Calculations on Sn5As6 [C2/m] with r²SCAN yield a formation energy per atom of 0.07 eV atom⁻¹.